compound & space group & functional & theoretical density [g/cm3] & E_compound − E_competing phases [meV per atom] & cohesive energy per atom [eV atom⁻¹] \\
\hline
monoclinic Fe₃Se₇ & C2/c, No. 15 & r2SCAN+rVV10 & 6.96 & 42 & 3.63 \\